Calculated properties

Compound, Symmetry, Case, Functional, Remark, Conduction-band effective mass [m_e]
HfO6Pb2Sn, Fm-3m, -, HISS, -, 0.30
CsNbCl6 (cesium hexachloroniobate(V)), F-43m, -, WC, -, 2.49
Mg2SnSiN4, I-42m, -, DFT-HSE06, -, 0.26
Ge5NiPt4Ti5, R3m, at 6 gigapascals, revTPSS, -, 1.95
ordered Sn0.5Ge0.5O2, Cmmm, "(100) biaxial strain, ε = -2.4%", mBEEF, -, 0.24
AlInSi2S6, P312, -, r2SCAN+D3(BJ), -, 0.26
Ge3Pb3S2Se4, P-3m1, -, DFT-HSE06, doubtful, 0.13
Cs3Cl2Br, P-6m2, +0.8% uniaxial strain along [0001], DFT (LDA), -, 0.53
thortveitite-type indium disilicate, -, at 3 gigapascals, MGGAC, -, 0.39
GaIn6P7, R3, -, GAM, -, 0.08
AgAl2CuS4, I-42m, "(001) biaxial strain, ε = +1.5%", DFT-r2SCAN, -, 0.25
Cl6Cs2RhTl, Fm-3m, -, DFT-r2SCAN, -, 0.47
C5H5NO3S, P21/c, at 3 gigapascals, rMS-RPBEl, -, 1.89
ordered Rb0.5K0.5CuC2, P-4m2, -, DFT (LDA), -, 0.44
alpha-cadmium diphosphide, -, at 3 gigapascals, TASK, -, 0.53
GaLuO3, R3m, -, DFT-PBEsol, -, 0.24
CuC2N3 (copper(I) dicyanamide), Pnma, at 8 gigapascals, DFT-PBEsol, doubtful, 0.79
Br2ClCs3, P-3m1, -, r2SCAN-L, -, 0.41
Ga6InP7, I-4m2, -, DFT-PBEsol, -, 0.29
C10H10Cl2ZnN6O2, P-1, -, r2SCAN+D3(BJ), doubtful, 4.59
ordered PbSnSe0.5S1.5, I4/mmm, -, mTASK, doubtful: the gap is so narrow that the bands may be inverted, 0.10
C10H4N2S2, P-1, -1% biaxial strain in the (010) plane, HSE06+D3, doubtful, 2.19
Mg2AuAlTe4, I-42m, -, vdW-DF-cx, -, 0.12
As2Ca3Lu3PS3, Cm, -, DFT-r2SCAN, doubtful, 0.29